Simulation summary

Compound; Space group; Case; Method; Remark; Magnetic moment [Bohr magnetons per atom]
HfTaMn₂; P4/mmm, #123; (110) slab, film thickness 8.7 Å; PBEsol; -; 0.46
CoPd2CuO; P4/mmm; -; r²SCAN-L; -; 0.35
CoCu5Al4; C2/m; -; PBEsol; -; 0.06
RhCo₄Ga₅; P4/mmm, #123; -; PBEsol+SOC; -; 0.05
Hf3VN4; Pm-3m; -; r²SCAN+D3(BJ); not the ground state; 0.32
ErTiSi; P4/nmm, #129; (100) slab, film thickness 4.0 Å; PBEsol; -; 1.13
Fe₂Ga₃; P3̄m1, #164; (0001) slab, film thickness 4.9 Å; HSE06; -; 0.86
LaVO3; -; (100) film, about 8 Å thick, with S for the outermost O; PBEsol; -; 0.40
WCo₅; P6̄2m, #189; (101̄0) slab, film thickness 3.8 Å; PBEsol; -; 1.00
Ni₂Cu; C2/c, #15; (001) slab, film thickness 6.1 Å; HSE06; doubtful: the cells may be in different spin or electronic states, so their differences needn't come from the stated change; 0.60
FeOs₂RuAl₈; Pm, #6; -; PBEsol+SOC; -; 0.07
Ir₅RhCo₁₀; C222, #21; -; r2SCAN; -; 1.51